{"formula": "CaMg2PBi (11-20) surface", "sg": "P3m1", "case": "t_film = 8.9 Å", "xc": "AM05", "remark": "doubtful: it includes the strain energy of another functional's geometry", "surface energy [J/m²]": 0.65}
{"formula": "U2SbN2 (101) surface", "sg": "I4/mmm", "case": "t_film = 7.3 Å", "xc": "DFT (LDA)", "density of states within about 0.2 eV of the Fermi level [states/eV per atom]": 1.929, "spin polarisation near the Fermi level [%]": 97.66, "largest spin moment on one atom [μB]": 1.223}
{"formula": "In3AuNi2Y3 (10-10) surface", "sg": "P-62m", "case": "t_film = 13.0 Å", "xc": "DFT (r2SCAN)", "mean distance to the nearest neighbour [Å]": 2.767, "distance between the film's outermost nuclei [Å]": 11.55, "shortest distance between two atoms [Å]": 2.634}
{"formula": "SrLi4As2 (11-20) surface", "sg": "R-3m", "case": "t_film = 8.7 Å", "xc": "DFT (r2SCAN)", "theoretical band gap [eV]": 1.46}
{"formula": "V2Ti3N4 (110) surface", "sg": "C2/m", "case": "t_film = 11.1 Å", "xc": "DFT (r2SCAN)", "surface energy [J/m²]": 3.29}
{"formula": "CaAg3Ga3", "sg": "P21/m", "case": "(001) surface, 8.9 Å film", "xc": "PET-OMAD-S (machine-learned potential)", "surface energy [J/m²]": 0.92}
{"formula": "CaIrPtSi2", "sg": "Cmme", "case": "Ru substituting for Ir, 1 in 6", "xc": "r²SCAN+SOC", "remark": "doubtful: it includes the strain energy of another functional's geometry", "substitution energy [eV]": 0.47}
{"formula": "PtPdY3La2", "sg": "P-1", "xc": "PET-OMat-S (machine-learned potential)", "shear modulus (Hill average) [GPa]": 22.07, "Young's modulus (Hill average) [GPa]": 56.79, "highest zone-centre vibration of the computed cell [cm⁻¹]": 157.8, "energy of mixing from La2Y3Pt2 and La2Y3Pd2 in the C2/m structure [meV/atom]": -0.829, "Poisson's ratio (Hill average)": 0.287, "longitudinal speed of sound in a polycrystal [km/s]": 3.237}
{"formula": "ordered AlP0.625Sb0.375", "sg": "Amm2", "case": "Ge-for-P substitution (site 1 of 4), 1/20 substitution", "xc": "DFT (r2SCAN)", "substitution energy [eV]": 1.85}
{"formula": "NbAs2", "sg": "C2/m", "case": "Bi-for-As substitution (8-fold site), 1/24 substitution", "xc": "hybrid DFT (HSE06)", "theoretical gap between filled and empty levels [eV]": 0.000}
{"formula": "Y2GeCl2", "sg": "R-3m", "xc": "HSE06+D3(BJ)", "theoretical widest gap near the Fermi level [eV]": 0.496, "theoretical gap between filled and empty levels [eV]": 0.496}
{"formula": "CaBa2S3", "sg": "Immm", "xc": "DFT (PBEsol)", "theoretical band gap [eV]": 1.96}
{"formula": "TbSeO3Cl", "sg": "Pnma", "case": "(010) surface, 3.5 Å film", "xc": "PBEsol+SOC", "largest spin moment on one atom [μB]": 5.716, "largest orbital moment on one atom, in size [μB]": 1.281}
{"formula": "Nb4VMn5", "sg": "P4/mmm", "case": "(110) surface, 4.2 Å film", "xc": "DFT (PBEsol)", "remark": "doubtful", "net moment [μB per atom]": 0.45}
{"formula": "ordered W1.5Mo1.5Al (10-10) surface", "sg": "R32", "case": "t_film = 4.0 Å", "xc": "DFT (r2SCAN)", "surface energy [J/m²]": 2.89}
{"formula": "MnCaSb2 (100) surface", "sg": "P4/nmm", "case": "t_film = 6.4 Å", "xc": "PBEsol+SOC", "remark": "not the ground state", "surface energy [J/m²]": 0.78}
{"formula": "ordered Ge2.75Si0.25C", "sg": "Pm", "case": "neutral Si self-interstitial, 48-atom cell, μ_i = μ_i(pure element)", "xc": "hybrid DFT (HSE06)", "remark": "doubtful: it includes the strain energy of another functional's geometry", "defect formation energy [eV]": 3.18}
{"formula": "TaCr2", "sg": "Fd-3m", "case": "Au substituting for Ta, 1 in 8", "xc": "hybrid DFT (HSE06)", "density of states within about 0.4 eV of the Fermi level [states/eV per atom]": 0.536}
{"formula": "RhTi2Si2", "sg": "P4/mbm", "xc": "DFT (PBEsol)", "bulk modulus [GPa]": 183}
{"formula": "Ir4Zn3Si", "sg": "I4/mmm", "case": "In substituting for Zn (14-fold site), 1 in 12", "xc": "vdW-DF-cx", "density of states within about 0.4 eV of the Fermi level [states/eV per atom]": 0.279}
{"formula": "CdK2GeSe3S", "sg": "Cm", "xc": "PET-OMat-S (machine-learned potential)", "bulk modulus [GPa]": 20}
{"formula": "Pt3V2 (110) surface", "sg": "I4/mmm", "case": "t_film = 5.7 Å", "xc": "hybrid DFT (HSE06)", "theoretical band gap [eV]": 0.00}
{"formula": "ZnPt7Si2", "sg": "I4/mmm", "case": "neutral Si self-interstitial, 30-atom cell, μ_i = μ_i(pure element)", "xc": "DFT (r2SCAN)", "defect formation energy [eV]": 0.74}
{"formula": "NiNbTa (100) surface", "sg": "Fddd", "case": "t_film = 7.5 Å", "xc": "SG4", "work function [eV]": 4.26}
{"formula": "AsSeCl", "sg": "C2/m", "case": "sheet, 2 layers", "xc": "PBEsol+D3", "mean electron mass [electron masses]": 0.24}
{"formula": "TiCs2ClBr5 (100) surface", "sg": "I4mm", "case": "t_film = 14.9 Å", "xc": "hybrid DFT (HSE06)", "ionization potential [eV]": 7.15}
{"formula": "BiHf2Sb5", "sg": "Cm", "xc": "DFT (r2SCAN)", "density of states within about 0.4 eV of the Fermi level [states/eV per atom]": 0.398, "shear modulus (Hill average) [GPa]": 43.38, "Young's modulus (Hill average) [GPa]": 109.1, "energy of mixing from HfBi3 and HfSb3 in the Cmcm structure [meV/atom]": 5.932, "Poisson's ratio (Hill average)": 0.258, "longitudinal speed of sound in a polycrystal [km/s]": 3.724}
{"formula": "AgAuLaGe2 (100) surface", "sg": "I-4m2", "case": "t_film = 6.5 Å", "xc": "HISS", "theoretical band gap [eV]": 0.00}
{"formula": "Cu2SiSe3", "sg": "Imm2", "case": "neutral Ar in an interstitial position, 30-atom cell, μ_i = μ_i(pure element)", "xc": "MS0", "remark": "doubtful: it includes the strain energy of another functional's geometry", "defect formation energy [eV]": 4.02}
{"formula": "NbW2TiO8 (100) surface", "sg": "Cmm2", "case": "t_film = 10.1 Å", "xc": "PET-OMAD-S (machine-learned potential)", "surface energy [J/m²]": 1.24}
{"formula": "ordered Cd0.8Hg0.2S0.6Se0.4", "sg": "Imm2", "xc": "hybrid DFT (HSE06)", "theoretical band gap [eV]": 1.42}
{"formula": "ZrNbCN", "sg": "P3m1", "xc": "rev-vdW-DF2", "remark": "doubtful: it includes the strain energy of another functional's geometry", "energy of formation [eV per atom]": -1.09}